First-principles data

RPBE on r2SCAN geometries run on TiAl3 (I4/mmm, No. 139), vanadium replacing Al, lowest-energy inequivalent site (remark: not checked against measurements) finished: solution energy of V relative to bulk V and bulk Al = 0.77 eV
optB86b-vdW on r2SCAN geometries run on Ni3Si (Pm-3m, No. 221), Be replacing Si, rich limits from the elemental reference phases or the onset of spontaneous vacancy formation, neglecting secondary compound phases (remark: not checked against measurements) finished: dissolution energy of Be from bulk Be (Ni-rich) = -0.63 eV, dissolution energy of Be from bulk Be (Si-rich) = 1.18 eV
rev-vdW-DF2 on r2SCAN+rVV10 geometries run on glassy Y2Si2O7, one Ne atom, min.-energy site, 1 cell, d(center–nearest atom) = 2.5 Å in pristine glass, min. contact d(Ne···O) = 2.56 Å (remark: not checked against measurements; a learned potential made the glass) finished: incorporation energy relative to the isolated gas species (negative if bound) = 0.19 eV
PBEsol on r2SCAN geometries run on Ru2Al3 (I4/mmm, No. 139), Nb replacing Ru (remark: not checked against measurements) finished: solution energy of Nb relative to bulk Nb and bulk Ru = 1.66 eV
RPBE on r2SCAN geometries run on TiC (Fm-3m, No. 225), Sb replacing C, rich limits from the elemental reference phases or the onset of spontaneous vacancy formation, neglecting secondary compound phases (remark: not checked against measurements) finished: dissolution energy of Sb from bulk Sb (Ti-rich) = 5.82 eV, dissolution energy of Sb from bulk Sb (C-rich) = 6.32 eV
r2SCAN meta-GGA run on Ti2CN (I41/amd, No. 141), interstitial Mn, ordered alloy (remark: not checked against measurements) finished: Mn defect formation energy (reference: elemental bulk Mn) = 6.83 eV
RPBE on r2SCAN geometries run on MoC (P-6m2, No. 187), interstitial Pd (remark: not checked against measurements; it pushes an atom of C off its site) finished: Pd defect formation energy (reference: elemental bulk Pd) = 9.25 eV
RPBE on r2SCAN geometries run on Ti3SiC2 (P63/mmc), interstitial Pt (remark: not checked against measurements) finished: Pt defect formation energy (reference: elemental bulk Pt) = 0.03 eV
PBEsol on r2SCAN geometries run on TaB2 (P6/mmm, No. 191), interstitial Mg (remark: not checked against measurements; it pushes an atom of B off its site) finished: Mg defect formation energy (reference: elemental bulk Mg) = 9.93 eV
r2SCAN meta-GGA run on TaSi2 (P6222, No. 180), Cd replacing Si (remark: not checked against measurements) finished: solution energy of Cd relative to bulk Cd and bulk Si = 2.14 eV
r2SCAN meta-GGA run on an extra In atom in amorphous W50Si20N30, relaxed from the largest voids, mean over sites (remark: not checked against measurements; a learned potential made the glass; an estimate, as the glass settled further at some sites; the glass settled further at some sites) finished: solution energy with respect to elemental bulk In = 1.18 eV
r2SCAN meta-GGA run on Y interstitial in a-Mo2C, initial guess: largest voids, structure relaxed, mean across sites (remark: not checked against measurements; a learned potential made the glass) finished: solution energy with respect to elemental bulk Y = 0.83 eV